First-principles data

Crystal	System	Functional	Remark	net Mo GPC at 200 °C [atoms/nm²]	net Mo GPC at 300 °C [atoms/nm²]	net Mo GPC at 400 °C [atoms/nm²]
Mo((CH3)3CN)2(N(CH3)2)2/purge/H2/purge sequence for thermal ALD of Mo on Mo(111)	doses: 10 Pa for 2 s then 100 Pa for 10 s, with 5 s purges	a mean-field microkinetic model on RPBE//rev-vdW-DF2 (worse than guessing on published processes)	this model missed its lab check; the model has no sink for the precursor's carbon, so any that stays limits growth; no growth of Mo; that may be false, as this functional puts deposition too far uphill	0.00	0.00	0.00